{"formula": "Cu", "sg": "Fm-3m", "case": "randomly placed Ti atoms on Cu sites, 2.9 per 100 lattice sites", "xc": "PBEsol", "shortest distance from Ti to the nearest Ti [Å]": 2.66, "shortest distance from Ti to the nearest Cu [Å]": 2.50, "shortest distance from Cu to the nearest Cu [Å]": 2.47}